Mn3Al2Si (Cmmm), on the lattice of Mn3Al2Ge; rVV10; net spin moment: 1.1 Bohr magnetons per atom
Ba3IrO6 (No. 225); vdW-DF-C09; net spin moment: 0.3 Bohr magnetons per atom
CrFe3Te4 (P-43m), -3% biaxial strain in the (001) plane; DFT (LDA); net spin moment: 0.8 Bohr magnetons per atom
Fe2CoB2 (No. 127); DFT (LDA) (remark: doubtful: it relaxed to a cell whose proportions differ from the given one's by over 8%); net spin moment: 0.0 Bohr magnetons per atom
MnB2SiO6 (No. 148); DFT-PBEsol; net spin moment: 0.5 Bohr magnetons per atom
Mn8Co10NiPd (I4/mmm), at 2.5 GPa; DFT-PBEsol; net spin moment: 1.7 Bohr magnetons per atom
CoPd5 (Cmmm), at 7.5 GPa; DFT-r2SCAN (remark: doubtful: the run may have ended in a false, metastable or unconverged electronic or spin state); net spin moment: 0.7 Bohr magnetons per atom
HfZrCoSi2 (No. 119); DFT-HSE06; net spin moment: 0.3 Bohr magnetons per atom
MnPtAg2 (No. 123), at a pressure of 2.5 GPa; BEEF-vdW; net spin moment: 1.2 Bohr magnetons per atom
Mn3Fe3Co2Ni2 (No. 99); optB88-vdW (remark: doubtful); net spin moment: 0.8 Bohr magnetons per atom
Fe5Co3PtNi (No. 99), -1% [110] uniaxial strain; DFT-PBEsol; net spin moment: 1.9 Bohr magnetons per atom
HgCr2O4 (No. 141), (100) biaxial strain, ε = -3%; DFT (LDA); net spin moment: 0.0 Bohr magnetons per atom
LaMnTiPb2 (No. 119); DFT-r2SCAN (remark: not the ground state; doubtful); net spin moment: 0.4 Bohr magnetons per atom
WCrNi6 (Pmm2); DFT-r2SCAN; net spin moment: 0.0 Bohr magnetons per atom
IrNi4 (No. 139); DFT-HSE06; net spin moment: 0.8 Bohr magnetons per atom
MoAu3 (No. 59); DFT-r2SCAN; net spin moment: 0.4 Bohr magnetons per atom
MnGe2SSe2 (No. 44); revPBE0; net spin moment: 0.8 Bohr magnetons per atom
MnIrNiAl (No. 47); PBEsol+SOC; net spin moment: 1.1 Bohr magnetons per atom
PdCrTe4 (No. 10); DFT-r2SCAN; net spin moment: 0.5 Bohr magnetons per atom
Ti2Fe2RhPdAl2 (P-4m2); DFT-PBEsol; net spin moment: 0.0 Bohr magnetons per atom
Sn3VS2Se6 (No. 156); DFT-HSE06; net spin moment: 0.1 Bohr magnetons per atom
ZrNbVN3 (No. 44), -2.4% biaxial (001) strain at constant perpendicular cell length; rSCAN; net spin moment: 0.2 Bohr magnetons per atom
L21 TiCo2Al; DFT (LDA); net spin moment: 0.2 Bohr magnetons per atom [experimental value: saturation moment per atom = 0.177 μB (L2_1)]
Mn3Co4Pt (No. 115); DFT-PBEsol (remark: doubtful: a reported test of magnetic order or of stability may not show what is said of it); net spin moment: 0.3 Bohr magnetons per atom